PBEsol gives the V_N^× defect (site 3 of 3) in Ga4N3As (Pm) (supercell of 32 atoms) a density of states N(E) averaged over approximately E_F ± 0.4 eV of 0.150 states/eV per atom.
HSE06 predicts that Zr3O (R-3c) has a density of states N(E) averaged over approximately E_F ± 0.4 eV of 0.331 states/eV per atom.
r2SCAN+SOC gives Ta3HfC2 (P-3m1) a density of states N(E) averaged over approximately E_F ± 0.4 eV of 0.480 states/eV per atom.
LDA gives a neutral Pd vacancy (site 1 of 4) in Pd9AuSn2 (P4/mmm) (24-atom cell) a density of states N(E) averaged over approximately E_F ± 0.4 eV of 0.769 states/eV per atom.
PBEsol predicts that the Hg_Ga defect in Ga2ZnSc3 (P4/mmm) (1 out of 8) has a density of states N(E) averaged over approximately E_F ± 0.4 eV of 0.626 states/eV per atom.
r²SCAN gives TaW (P-1) a density of states N(E) averaged over approximately E_F ± 0.4 eV of 0.690 states/eV per atom.
PBEsol predicts that the In_Au defect in Cu3AuCa2Ge4 (P-4m2) (1 out of 4) has a density of states N(E) averaged over approximately E_F ± 0.4 eV of 0.363 states/eV per atom.
HSE06 gives Hg substituting for In (5-fold site) in Sr3In7Ga4 (P-1) (1 in 14) a density of states N(E) averaged over approximately E_F ± 0.4 eV of 0.323 states/eV per atom.
HSE06+D3(BJ) gives Zr2HfSe3Te3 (P3m1) a density of states N(E) averaged over approximately E_F ± 0.4 eV of 0.171 states/eV per atom.
vdW-DF gives NbVMoSi2 (Cmmm) a density of states N(E) averaged over approximately E_F ± 0.4 eV of 0.729 states/eV per atom.
vdW-DF2 predicts that the V_Mg^× defect (next to 12 Mg) in BiNbMg14 (P-6m2) (supercell of 48 atoms) has a density of states N(E) averaged over approximately E_F ± 0.4 eV of 0.488 states/eV per atom.
HSE06 predicts that the v_Mo^× defect in MoVC (P3m1) (supercell of 27 atoms) has a density of states N(E) averaged over approximately E_F ± 0.4 eV of 0.371 states/eV per atom.